{"compound": "Sn in place of Ga near the interface of amorphous SiO2 atop amorphous InGaZnO4 in model 2", "system": "z = 2.5 Å into amorphous InGaZnO4, with z = 0 at interface 1", "method": "TASK", "remark": "one site in one model; shallow levels aren't counted; includes a wider rearrangement of the stack", "thermodynamically stable charge state for all Fermi levels in the gap of amorphous InGaZnO4 [e]": 1}